film of Al0.6Sc0.4O1.5 on GaSb by r2SCAN (remark: a learned potential made the glass; this method failed its lab check) -> gate dielectric density 3.272 g/cm^3, gate dielectric optical permittivity ε_opt 3.285
film of Al0.6Nb0.4O1.9 on GaN by r2SCAN (remark: a learned potential made the glass) -> gate dielectric density 3.545 g/cm^3, gate dielectric optical permittivity ε_opt 3.342
film of Sc0.8B0.2O1.5 on InGaAs2 by r2SCAN (remark: a learned potential made the glass; this method failed its lab check) -> gate dielectric density 3.402 g/cm^3, gate dielectric optical permittivity ε_opt 3.839
film of Al0.9Si0.1O0.34N0.8 on GaN by r2SCAN (remark: a learned potential made the glass) -> gate dielectric density 3.029 g/cm^3, gate dielectric optical permittivity ε_opt 3.845
film of Ti0.9Zr0.1O2 on Si by r2SCAN (remark: a learned potential made the glass; this method failed its lab check) -> gate dielectric density 3.494 g/cm^3, gate dielectric optical permittivity ε_opt 4.691
film of Sr0.7Mg0.3O on GaN by r2SCAN (remark: a learned potential made the glass) -> gate dielectric density 4.090 g/cm^3, gate dielectric optical permittivity ε_opt 3.262
film of Ti0.7Sc0.3O1.59N0.18 on MoS2 monolayer by r2SCAN (remark: a learned potential made the glass; this method failed its lab check) -> gate dielectric density 3.625 g/cm^3, gate dielectric optical permittivity ε_opt 5.127
film of Ti0.7Si0.3O2 on MoS2 monolayer by r2SCAN (remark: a learned potential made the glass; this method failed its lab check) -> gate dielectric density 2.544 g/cm^3, gate dielectric optical permittivity ε_opt 3.260
amorphous Sc0.8Ta0.2O1.24N0.31 on Si3Ge by r2SCAN (remark: a learned potential made the glass; this method failed its lab check) -> gate dielectric density 4.835 g/cm^3, gate dielectric optical permittivity ε_opt 4.697
film of ScO1.29N0.14 on GaN by r2SCAN (remark: a learned potential made the glass) -> gate dielectric density 3.642 g/cm^3, gate dielectric optical permittivity ε_opt 4.440
film of Sc2O3 on InGaSb2 by r2SCAN (remark: a learned potential made the glass; this method failed its lab check) -> gate dielectric density 3.718 g/cm^3, gate dielectric optical permittivity ε_opt 4.258
film of Sc0.8Si0.2O1.6 on Si by r2SCAN (remark: a learned potential made the glass; this method failed its lab check) -> gate dielectric density 3.435 g/cm^3, gate dielectric optical permittivity ε_opt 3.733